At the optB88-vdW level, InCu2Sb (P-6m2) shows a density of states within about 0.2 eV of the Fermi level of 0.338 states/eV per atom and a mean Fermi velocity of 9.424 10⁵ m/s.
At the GGA-PBEsol level, A15 V3Sn shows a density of states within about 0.2 eV of the Fermi level of 1.454 states/eV per atom, a shear modulus (Hill average) of 11.44 GPa, a Young's modulus (Hill average) of 33.59 GPa, an elastic constant C11 of 224.3 GPa, an elastic constant C12 of 156.9 GPa and an elastic constant C44 of 4.40 GPa.
At the WC level, SbBN2 (P-4m2) shows a density of states within about 0.2 eV of the Fermi level of 0.585 states/eV per atom and a mean Fermi velocity of 3.887 10⁵ m/s.
At the RPBE level, WPtSi (F-43m) shows a density of states within about 0.2 eV of the Fermi level of 1.250 states/eV per atom and a mean Fermi velocity of 2.706 10⁵ m/s.
At the GGA-PBEsol level, CoTe (cobalt monotelluride) (P63/mmc) (remark: doubtful) shows a density of states within about 0.2 eV of the Fermi level of 0.789 states/eV per atom, a mean Fermi velocity of 3.360 10⁵ m/s, a Drude plasma energy (mean over directions) of 4.872 eV and a Drude plasma energy (along c) of 5.075 eV.
At the r²SCAN level, TaNbN2 (P4/mmm) (on the lattice of TaNbC2) shows a density of states within about 0.2 eV of the Fermi level of 0.484 states/eV per atom, a Drude plasma energy (mean over directions) of 9.808 eV, a Drude plasma energy (in the basal plane) of 9.976 eV, a Drude plasma energy (along c) of 9.463 eV, a resistivity times mean free path, ρλ (mean over directions) of 5.010 10⁻¹⁶ Ω m² and a resistivity times mean free path, ρλ (in the basal plane) of 4.858 10⁻¹⁶ Ω m².
At the LDA level, NiH (Fm-3m) shows a density of states within about 0.2 eV of the Fermi level of 0.373 states/eV per atom and a mean Fermi velocity of 4.492 10⁵ m/s.
At the r²SCAN level, NbMo (Pm-3m) shows a density of states within about 0.2 eV of the Fermi level of 0.567 states/eV per atom, a Drude plasma energy (mean over directions) of 8.348 eV and a resistivity times mean free path, ρλ (mean over directions) of 6.521 10⁻¹⁶ Ω m².
At the GGA-PBE level, δ-TiH2 (Fm-3m) shows a density of states within about 0.2 eV of the Fermi level of 0.565 states/eV per atom, a mean Fermi velocity of 1.935 10⁵ m/s, a Drude plasma energy (mean over directions) of 2.954 eV and a resistivity times mean free path, ρλ (mean over directions) of 10.61 10⁻¹⁶ Ω m².
In the lab, K (Im-3m) at ambient pressure shows a plasma energy of 3.84 eV (300 K, extrapolated from infrared, Drude fit from infrared). According to PBE+D3(BJ), K (potassium metal) (Im-3m) (3 GPa) has a density of states within about 0.2 eV of the Fermi level of 0.681 states/eV per atom, a mean Fermi velocity of 7.878 10⁵ m/s, a Drude plasma energy (mean over directions) of 4.763 eV and a resistivity times mean free path, ρλ (mean over directions) of 16.87 10⁻¹⁶ Ω m².
According to GGA-PBEsol, TiSe (titanium(II) selenide) (P-6m2) (constrained to the TiS lattice) has a density of states within about 0.2 eV of the Fermi level of 0.167 states/eV per atom and a mean Fermi velocity of 2.688 10⁵ m/s.
According to LDA, CsCl-type AuZn ((001) in-plane biaxial strain of +1.6%, no out-of-plane cell relaxation) has a density of states within about 0.2 eV of the Fermi level of 0.235 states/eV per atom and a mean Fermi velocity of 14.88 10⁵ m/s.
At the GGA-PBEsol level, BeTaSi (P63/mmc) (constrained to the BeHfSi lattice) shows a density of states within about 0.2 eV of the Fermi level of 0.358 states/eV per atom.
At the GGA-PBE level, NbIr3 (Pm-3m) shows a density of states within about 0.2 eV of the Fermi level of 0.401 states/eV per atom, a mean Fermi velocity of 6.029 10⁵ m/s, a shear modulus (Hill average) of 203.7 GPa, a Young's modulus (Hill average) of 503.3 GPa, an elastic constant C11 of 520.9 GPa and an elastic constant C12 of 214.8 GPa.
According to r²SCAN, Ga2Cu (P-3m1) has a density of states within about 0.2 eV of the Fermi level of 0.248 states/eV per atom and a mean Fermi velocity of 11.39 10⁵ m/s.
At the LDA level, TiP (titanium monophosphide) (P63/mmc) shows a density of states within about 0.2 eV of the Fermi level of 0.347 states/eV per atom.
At the GGA-PBEsol level, fluorite-type AuGa2 (under biaxial strain of -1.5% in the (001) plane) shows a density of states within about 0.2 eV of the Fermi level of 0.304 states/eV per atom, a mean Fermi velocity of 11.10 10⁵ m/s, a Drude plasma energy (mean over directions) of 7.571 eV, a Drude plasma energy (in the basal plane) of 7.429 eV, a Drude plasma energy (along c) of 7.849 eV and a resistivity times mean free path, ρλ (mean over directions) of 10.53 10⁻¹⁶ Ω m².
According to r²SCAN, V3HfCN3 (P4mm) (on the lattice of Ti3HfCN3) (remark: doubtful) has a density of states within about 0.2 eV of the Fermi level of 0.458 states/eV per atom, a spin polarisation near the Fermi level of 38.05 % and a largest spin moment on one atom of 1.671 μB.
According to SCAN, CsCdH3 (Pm-3m) has a density of states within about 0.2 eV of the Fermi level of 0.058 states/eV per atom.
At the MS2 level, L21 ZrCu2In shows a density of states within about 0.2 eV of the Fermi level of 0.318 states/eV per atom and a mean Fermi velocity of 7.159 10⁵ m/s.
According to WC, WP (I41md) has a density of states within about 0.2 eV of the Fermi level of 0.529 states/eV per atom and a mean Fermi velocity of 4.815 10⁵ m/s.
According to GGA-PBEsol, HfV2NbN4 (P-6m2) has a density of states within about 0.2 eV of the Fermi level of 0.267 states/eV per atom, a shear modulus (Hill average) of 185.4 GPa, a Young's modulus (Hill average) of 465.5 GPa, an elastic constant C11 of 571.2 GPa, an elastic constant C12 of 180.1 GPa and an elastic constant C13 of 172.4 GPa.
At the GGA-PBEsol level, white tin (elemental tin) ((001) in-plane biaxial strain of +4.5%, no out-of-plane cell relaxation) shows a density of states within about 0.2 eV of the Fermi level of 0.530 states/eV per atom, a mean Fermi velocity of 12.21 10⁵ m/s, a Drude plasma energy (mean over directions) of 8.947 eV, a Drude plasma energy (in the basal plane) of 9.286 eV, a Drude plasma energy (along c) of 8.228 eV and a resistivity times mean free path, ρλ (mean over directions) of 8.151 10⁻¹⁶ Ω m².
At the GGA-PBEsol level, Mo3Ag (Cmmm) shows a density of states within about 0.2 eV of the Fermi level of 0.660 states/eV per atom, a mean Fermi velocity of 5.898 10⁵ m/s, a shear modulus (Hill average) of 50.59 GPa, a Young's modulus (Hill average) of 141.1 GPa, a Drude plasma energy (mean over directions) of 6.685 eV and a resistivity times mean free path, ρλ (mean over directions) of 7.640 10⁻¹⁶ Ω m².